C4NbSi2Ta (P3m1, No. 156), neutral Nb_Si defect (site 1 of 2), pure-element reservoirs, 32-atom supercell / MACE-MPA-0 (machine-learned potential) / formation energy: 0.6 eV
kesterite-type Cu2GeTe4Zn, neutral Ar_i defect, (001) biaxial strain ε = +0.8%, 40-atom cell, relative to the pure elements / DFT-PBEsol (remark: doubtful) / formation energy: 3.0 eV